DFT results

Task: estimate the r2SCAN+rVV10 result for SiMe2(NMe2)2 adsorbed on bare α-Al2O3(0001) (molecularly adsorbed at 0.73 per nm²) (remark: at best metastable, as a reacted form is lower in r2SCAN+rVV10).
Answer: shortest interfacial N-Al bond, adsorbate N to substrate Al 2.03 Å, largest-magnitude change in Si-N bond length on adsorption (signed) 0.143 Å, largest-magnitude change in C-N bond length on adsorption (signed) 0.057 Å and largest-magnitude change in Si-C bond length on adsorption (signed) -0.024 Å

Task: estimate the rev-vdW-DF2 result for pyridine adsorbed on bare NiAl(110) (coverage 1.08 per nm², intact).
Answer: shortest interfacial N-Al bond, adsorbate N to substrate Al 2.09 Å